Simulation summary

[DD-r2SCAN] rutile tin(IV) oxide, substitutional nickel on the tin site (Ni_Sn), total spin moment of 0 μB in the 0 charge state and 1 μB in the -1 charge state, with a metastable structure in the -1 charge state (remark: a lower electronic state was found; such values missed their lab check): vertical photoluminescence energy for electron capture at charge 0 = 1.47 eV, optical ionization energy (vertical) for electron detrapping from charge -1 = 3.41 eV, vertical transition energy for radiative hole capture, initial charge state -1 = 0.57 eV, vertical optical transition energy for hole ionization at q = 0 = 2.52 eV